Computed values

At the HSE06 hybrid DFT level, Al1 As1 O4(100) (space group P2$_{1}$, no. 4) (8.9 Å slab) (remark: doubtful: a missing or small moment may come from starting with too little spin, or none) shows an electron affinity of 7.50 eV.